Calculated properties

compound  case  method  remark  C_Q(¹⁷O) [MHz]
a-InGaZnO4 (cooling rate 270 K/ps)  O atom (bonded to 1 In and 2 Ga; 3.65 Å from the defect) at interstitial H (charge -1; as H on metal; nearest metals In at 1.8 Å, In at 1.9 Å, In at 2.6 Å, Zn at 3.2 Å and In at 3.6 Å)  HSE06 on r2SCAN geometries  such values missed their lab check; a learned potential made the glass; usually not the lowest form at this charge  5.49